At the DFT (r2SCAN) level, neutral V_As (site 3 of 3) in Ga₇P₂As₃Sb₂ (space group P1) (28-atom cell) shows a computed E_gap (HOMO-LUMO) of 0.000 eV.

According to DFT (PBEsol), neutral V_Si (site 4 of 5) in GeSi₁₁ (space group P31m) (36-atom cell) has a computed E_gap (HOMO-LUMO) of 0.000 eV.